Task: estimate the HSE06 ΔSCF on r2SCAN geometries result for a lithium–gallium defect pair (Li_{Zn}–Ga_{Zn}) in indium gallium zinc oxide (space group No. 10) (Ga and Zn ordered in rows, charge 0, atom: Li with 5 O at 1.93 to 2.46 Å, part of the defect) (remark: such values missed their lab check, which had only other elements).
Answer: core-level Li 1s binding-energy shift (relative to Li on Zn's site at charge -1) 0.42 eV

Q: What does r2SCAN ΔSCF give for B on Si's site next to interstitial Li in α-quartz SiO2 (space group P3221) (charge 0, atom: Li with 4 O at 1.87 to 2.05 Å and 1 B at 2.42 Å, part of the defect) (remark: such values missed their lab check, which had only other elements)?
A: The core-level Li 1s binding-energy shift (relative to interstitial Li at charge +1) is -1.52 eV, the initial-state part of the Li 1s shift (relative to interstitial Li at charge +1) is -1.49 eV and the final-state (screening) part of the Li 1s shift (relative to interstitial Li at charge +1) is -0.03 eV.

Task: estimate the HSE06 ΔSCF on r2SCAN geometries result for a lithium–aluminum defect pair (Li_{Zn}–Al_{Zn}) in zincite (zinc monoxide) (charge 0, atom: Li with 4 O at 1.94 to 2.10 Å, part of the defect) (remark: such values missed their lab check, which had only other elements).
Answer: core-level Li 1s binding-energy shift (relative to Li on Zn's site at charge -1) 0.61 eV